Calculated properties

LAK on r2SCAN geometries run on amorphous InGaZnO4 (cooled at 3 K/ps), O atom (bonded to 1 Ga and 2 Zn; 3.61 Å from the defect) at an O vacancy (charge +2; the missing O was bonded to 3 In and 1 Zn; nearest metals In at 2.2 Å, In at 2.3 Å, In at 2.6 Å, Zn at 2.7 Å and Ga at 3.1 Å) (remark: such values missed their lab check; a learned potential made the glass) finished: ¹⁷O quadrupolar coupling constant C_Q = 4.73 MHz